DFT results

hybrid DFT (HSE06) run on •Si≡O_3 centre near the Si(001)/SiO₂ interface (model 3), at a depth of 3.6 Å in amorphous SiO₂ from interface 2 (remark: one site in one model; one charge is only metastable; this method missed its lab check) finished: E − Ev of Si for the vertical -1 → 0 transition = 0.52 eV, E(q = 0, geometry of q = -1) − E(q = 0, relaxed geometry) = 1.34 eV, ΔQ between the relaxed geometries of charge states 0 and -1 = 2.0 amu^½ Å
hybrid DFT (HSE06) run on HfO₂-on-SiO₂ double layer on Si(110), Si dangling bond (backed by three Si, a centre of the Pb family) near the interface, 0.9 Å inside the Si from interface 4, where its bottom (110) surface meets SiO₂ (remark: one site in one model; this method failed its lab check) finished: E − Ev of Si for the vertical +1 → 0 transition = 0.41 eV, E(q = 0, geometry of q = +1) − E(q = 0, relaxed geometry) = 0.22 eV, E − Ev of Si for the vertical 0 → +1 transition = -0.11 eV, E(q = +1, geometry of q = 0) − E(q = +1, relaxed geometry) = 0.30 eV, ΔQ between the relaxed geometries of charge states +1 and 0 = 2.6 amu^½ Å
hybrid DFT (HSE06) run on oxygen vacancy near the HfO₂/Si(001) interface, depth 5.3 Å in a-HfO₂ from interface 1, top Si(001) face/HfO₂, site bound to 3 Hf (remark: one site in one model; one charge is only metastable; the defect moves or rebonds away from this site; not converged with the cell's size; a lower structure may be missing; this method missed its lab check; includes rebonding) finished: E − Ev of Si for the vertical +1 → +2 transition = 0.23 eV, ΔQ between the relaxed geometries of charge states +2 and +1 = 12.2 amu^½ Å
hybrid DFT (HSE06) run on an N vacancy near the interface of Si3N4 on Si(111), 4.2 Å into the amorphous Si3N4 from interface 2, at a site bonded to 3 Si (remark: one site in one model; one charge is only metastable; includes a wider rearrangement of the stack; not converged with the cell's size; this method missed its lab check) finished: E − Ev of Si for the vertical -1 → 0 transition = 0.43 eV, E(q = 0, geometry of q = -1) − E(q = 0, relaxed geometry) = 1.24 eV, ΔQ between the relaxed geometries of charge states 0 and -1 = 2.7 amu^½ Å